First-principles data

Compound  Space group  Theory  Result
CuCr5S8 (copper chromium sulfide)  F-43m, #216  DFT (r2SCAN)  imaginary part of the interband dielectric function at 0.5 eV 20; imaginary part of the interband dielectric function at 0.75 eV 8.4; imaginary part of the interband dielectric function at 1 eV 4.6; imaginary part of the interband dielectric function at 1.25 eV 3.4; imaginary part of the interband dielectric function at 1.5 eV 3.9; imaginary part of the interband dielectric function at 2 eV 6.0
SrPdSnSi2 (strontium palladium tin silicide)  I4mm, #107  DFT (r2SCAN)  imaginary part of the interband dielectric function at 3 eV 16; imaginary part of the interband dielectric function at 5 eV 6.8
Pd4Zn2GaSn intermetallic  P4/mmm, #123  DFT (r2SCAN)  imaginary part of the interband dielectric function at 3 eV 8.9; imaginary part of the interband dielectric function at 5 eV 8.1
YRh2In intermetallic  P4/mmm, #123  DFT (r2SCAN)  imaginary part of the interband dielectric function at 3 eV 9.5; imaginary part of the interband dielectric function at 5 eV 10
Sr2Ru2Ga2C  C2/m  DFT (r2SCAN)  imaginary part of the interband dielectric function at 3 eV 9.6; imaginary part of the interband dielectric function at 5 eV 5.1
Hf2Ga2Al intermetallic  Fdd2, #43  DFT (r2SCAN)  imaginary part of the interband dielectric function at 0.5 eV 51; imaginary part of the interband dielectric function at 0.75 eV 32; imaginary part of the interband dielectric function at 1 eV 30; imaginary part of the interband dielectric function at 1.25 eV 20; imaginary part of the interband dielectric function at 1.5 eV 24; imaginary part of the interband dielectric function at 2 eV 20
PdPt5Bi intermetallic  P4/mmm, #123  DFT (r2SCAN)  imaginary part of the interband dielectric function at 3 eV 13; imaginary part of the interband dielectric function at 5 eV 5.7
TaNbMo2 intermetallic  F-43m, #216  DFT (r2SCAN)  imaginary part of the interband dielectric function at 0.5 eV 38; imaginary part of the interband dielectric function at 0.75 eV 41; imaginary part of the interband dielectric function at 1 eV 27; imaginary part of the interband dielectric function at 1.25 eV 24; imaginary part of the interband dielectric function at 1.5 eV 29; imaginary part of the interband dielectric function at 2 eV 27
YIr3P2 (yttrium iridium phosphide)  C2/m, #12  DFT (r2SCAN)  imaginary part of the interband dielectric function at 0.5 eV 24; imaginary part of the interband dielectric function at 0.75 eV 17; imaginary part of the interband dielectric function at 1 eV 16; imaginary part of the interband dielectric function at 1.25 eV 18; imaginary part of the interband dielectric function at 1.5 eV 19; imaginary part of the interband dielectric function at 2 eV 18
TiNb2In intermetallic  P4/mmm, #123  DFT (r2SCAN)  imaginary part of the interband dielectric function at 0.5 eV 61; imaginary part of the interband dielectric function at 0.75 eV 64; imaginary part of the interband dielectric function at 1 eV 39; imaginary part of the interband dielectric function at 1.25 eV 29; imaginary part of the interband dielectric function at 1.5 eV 30; imaginary part of the interband dielectric function at 2 eV 25
ScZr2P (scandium zirconium phosphide)  Cmcm, #63  DFT (r2SCAN)  imaginary part of the interband dielectric function at 0.5 eV 30; imaginary part of the interband dielectric function at 0.75 eV 23; imaginary part of the interband dielectric function at 1 eV 29; imaginary part of the interband dielectric function at 1.25 eV 29; imaginary part of the interband dielectric function at 1.5 eV 27; imaginary part of the interband dielectric function at 2 eV 22
Ag5Al4 intermetallic  C2/m, #12  DFT (r2SCAN)  imaginary part of the interband dielectric function at 0.5 eV 73; imaginary part of the interband dielectric function at 0.75 eV 55; imaginary part of the interband dielectric function at 1 eV 38; imaginary part of the interband dielectric function at 1.25 eV 33; imaginary part of the interband dielectric function at 1.5 eV 30; imaginary part of the interband dielectric function at 2 eV 20